DFT results

wurtzite Zn0.67Mg0.33O with Ca on 16.7% of the cation sites (stress-free, one quasi-random Zn24Mg16Ca8O48 cell, uniform polarization reversal through the layered hexagonal structure) was studied in HSE06 on r2SCAN+rVV10 geometries (remark: not checked against measurements; probably an upper bound), where its ferroelectric switching energy barrier equals 40.0 meV per formula unit.

Zn-Ti co-doped wurtzite Al₀.₆₇Sc₀.₃₃N with 2.08% Zn and 2.08% Ti on the cation sites (fully relaxed, one Al₃₀Sc₁₆TiZnN₄₈ SQS, uniform switching through the layered hexagonal (P6_3/mmc) structure) was studied in LDA (remark: not checked against measurements), where its ferroelectric switching energy barrier equals 37.6 meV per formula unit, its reaction energy of polarization switching, E_final − E_initial, without dopant rearrangement equals 7.5 meV per formula unit and its half of the polarisation reversal 2P_s along the c-axis equals 106.1 μC/cm2.

Within HSE06 on r2SCAN+rVV10 geometries, polar orthorhombic HfO₂ (space group 29) with cation-site Lu at 6.25% and compensating O vacancies on 1.56% of the O sublattice ((111) film with ε_xx = ε_yy = 0% in the film plane, one Hf₃₀Lu₂O₆₃ SQS supercell, homogeneous reversal via space group Pbcm, O atoms traversing the cation planes) (remark: not checked against measurements) is found to have a ferroelectric switching energy barrier of 195.7 meV per formula unit.

Within r2SCAN+rVV10, polar orthorhombic HfO₂ (space group 29) with cation-site Mg at 6.25% and compensating O vacancies on 3.12% of the O sublattice (ε = 0% (biaxial), (111) film, Hf₃₀Mg₂O₆₂ SQS supercell, uniform P reversal, spacer and polar layers trading places) (remark: not checked against measurements; the band's highest image may be no saddle; another path to the same state is lower) is found to have a ferroelectric switching energy barrier of 93.5 meV per formula unit.